[HSE06 on r²SCAN geometries] low-density amorphous InGaZnO4 (5.24 g/cm³), O atom (bonded to 1 In, 1 Ga and 1 Zn at 1.87 to 2.10 Å), undefected host, quenched structure no. 4 (remark: such values missed their lab check; a learned potential made the glass): quadrupole coupling C_Q of ¹⁷O = 4.48 MHz